First-principles data

## ordered In0.5Ga0.5Se, two-dimensional (2D) nanosheet
PBE+D3(BJ) results
calculated bandgap energy: 1.67 eV